germanium-doped InP (F-43m) with a dopant concentration of 6.1×10²⁰ atoms/cm³ (3.12% of the phosphorus replaced), periodic array of neutral dopants, at the undoped r2SCAN+rVV10 lattice, no spin-orbit coupling
functional: HSE06 on r2SCAN geometries
remark: not checked against measurements
dopant scattering potential for holes (rms matrix element times cell volume, between states 0.53 Å⁻¹ apart and 0.23 eV from the band edge): 140 eV Å³

reaction RhCl(PF3)2(g) + 1/4 CH3OH(g) + 1/8 O2(g) → Rh(s) + 2 PF3(g) + 1/4 CO2(g) + HCl(g)
functional: r2SCAN+rVV10//rev-vdW-DF2
remark: this method missed its lab check, putting depositions too far uphill
electronic reaction energy: 0.00 eV
reaction free energy with each gas at 1 bar (200 °C): -1.42 eV
reaction free energy with each gas at 1 bar (300 °C): -1.68 eV
reaction free energy with each gas at 1 bar (400 °C): -1.93 eV

amorphous InGaZnO4 (cooled at 3 K/ps), Zn atom (with a share of the trapped electrons; neighbours O at 2.01, 2.07 and 2.07 Å; nearest metal Ga at 2.40 Å; 1.41 Å from the defect) at an O vacancy holding one H (charge -1; as H on metal; the missing O was bonded to 2 In and 1 Zn; nearest metals Zn at 1.4 Å, Ga at 1.5 Å, In at 2.4 Å, Zn at 2.9 Å and Zn at 3.5 Å)
functional: LAK on r2SCAN geometries
remark: such values missed their lab check; a learned potential made the glass; metals trap two of the electrons, and in HSE06 such forms are almost never as stable as charge +1
quadrupole coupling C_Q of ⁶⁷Zn: -25.3 MHz
field-gradient asymmetry η: 0.51

wurtzite-structure AlN with 6.25% cation-site occupancy by hafnium and 2.08% charge-compensating metal-site vacancies, (0001) film at -3% biaxial strain, one quasi-random Al44Hf3N48 cell
functional: r²SCAN
remark: the same calculation in r2SCAN+rVV10 missed its lab check
electromechanical coupling kt²: 3.1 %

thermal ALD of NiAl on Al/Ni-terminated NiAl(110) from Ni(EtCp)2, then Al(C2H5)3, doses: 10 Pa for 2 s then 100 Pa for 10 s, with 5 s purges
functional: a mean-field microkinetic model on RPBE//rev-vdW-DF2 (worse than guessing on published processes)
remark: this model missed its lab check; growth from the precursor alone may be false; the model has no sink for the precursor's carbon, so any that stays limits growth; no growth of NiAl; that may be false, as this functional puts deposition too far uphill
net Al growth per cycle (100 °C): 0.00 atoms/nm²
net Ni growth per cycle (100 °C): 0.00 atoms/nm²
net Al growth per cycle (200 °C): 0.00 atoms/nm²
net Ni growth per cycle (200 °C): 0.00 atoms/nm²
net Al growth per cycle (300 °C): 0.00 atoms/nm²
net Ni growth per cycle (300 °C): 0.00 atoms/nm²

gaseous MoO(NH2)⁺, triplet, cation of: amidooxomolybdenum
functional: ωB97X-D3(BJ)
Hirshfeld charge on the Mo atom: 1.17 e
Hirshfeld charge on the O atom: -0.21 e
Hirshfeld charge on the amido ligand: 0.04 e
Hirshfeld spin population on the Mo atom: 1.90
Hirshfeld spin population on the O atom: -0.02
Hirshfeld spin population on the amido ligand: 0.12

gas-phase reaction Al(CH3CH(CH3)O)(CH3)2 + HOSiH2OSiH2OH → Al(OSiH2OSiH2OH)(CH3CH(CH3)O)(CH3) + CH4, second reactant: a molecular model of a pair of neighbouring silanols; surface modeled: silica
functional: ωB97X-D3(BJ)
H-C distance (new bond in the second product): 1.10 Å
H-C Mayer bond order (new bond in the second product): 1.00

ordered Hf0.5Zr0.5O2 (Pc), Pt atom occupying a Hf lattice site (Pt_Hf), net spin 1 μB at charge -1 and 0 μB at charge -2, in a metastable form at charge -1
functional: HISS
remark: the host also self-traps holes; such values missed their lab check
vertical emission energy if radiative (hole capture at charge -2): 1.47 eV
vertical photoionization energy (hole release from charge -1): 4.02 eV